{"formula": "metal-ferroelectric-metal stack of (111)-oriented Pca2_1 Hf0.5Zr0.5O2 and Pt(111) electrodes at zero bias", "case": "6 cation planes thick, ordered alloy, fcc Pt strained to fit the film, abrupt single-domain model, polarization counted from cubic fluorite, with 1 O added for each outermost cation at its top interface", "xc": "PBEsol on r2SCAN+rVV10 geometries", "remark": "not checked against measurements; an electrode reconstructed; such voltages were far off in lab checks, mostly with the wrong sign", "internal bias voltage at zero displacement field (top minus bottom electron barrier height) [V]": 0.60}
{"formula": "metal-ferroelectric-metal stack of (111)-oriented Pca2_1 Hf0.5Zr0.5O2 and Rh(111) electrodes at zero bias", "case": "6 cation planes thick, ordered alloy, fcc Rh strained to fit the film, abrupt single-domain model, polarization counted from cubic fluorite, with 1 O removed for each outermost cation at its top interface", "xc": "TASK on r2SCAN+rVV10 geometries", "remark": "not checked against measurements; such voltages were far off in lab checks, mostly with the wrong sign", "internal bias voltage at zero displacement field (top minus bottom electron barrier height) [V]": -0.63}